DFT results

We ran DFT (PBE) on Ag3Cl2Br (Immm) and found that its formation energy is -0.42 eV per atom.

We ran DFT (r2SCAN) on tetragonal GeHf2O8Si (I-4m2) and found that its density is 7.295 g/cm³, its mean distance to the nearest neighbour is 1.754 Å, its lattice constant a is 6.607 Å, its lattice constant c is 6.108 Å and its mean distance from the Ge site to its 4 nearest neighbours is 1.735 Å.

When a sheet of SnSSe (+2.25% uniaxial strain in its plane, at right angles to a shortest lattice vector, other dimensions held) is calculated with rev-vdW-DF2, the hole mass (harmonic mean over directions) is 0.385 m_e, the energy relative to the unstrained cell is 3.994 meV/atom and the uniaxial stress, positive in tension is 1.334 N/m.

We ran DFT (PBEsol) on rhombohedral BiAlO3 (bismuth aluminum oxide) (R3m) ((0001) biaxial strain, ε_∥ = +1.5%, ε_⊥ = 0) and found that its electron effective mass is 0.32 electron masses.

When Ge2BiGaTe5 (P3m1) is calculated with DFT-LDA, the formation energy is -0.14 eV per atom.

When trigonal C3PbSi3Sn (P3m1) (+3% shear, axes [1-100] and [0001]) is calculated with rVV10, the mean distance to the nearest neighbour is 2.081 Å, the shortest distance from C to its first shell of neighbours is 1.914 Å and the longest distance from C to its first shell of neighbours is 1.934 Å.

We ran DFT (PBE) on monoclinic CsBiO2 (cesium bismuth oxide) (C2/c) and found that its mean distance from the Cs site to its 6 nearest neighbours is 3.215 Å.

When orthorhombic Fe2CoPd2Ni intermetallic (Amm2) (+3% uniaxial strain parallel to [010]) is calculated with DFT (PBEsol), the magnetic moment is 1.50 μB per atom.